Simulation summary

SrMg₂InGe in I4mm, tetragonal; DFT (PBEsol); bulk modulus 44 GPa
Zr₃InB₄ in Pmmm, orthorhombic; DFT (PBEsol); bulk modulus 162 GPa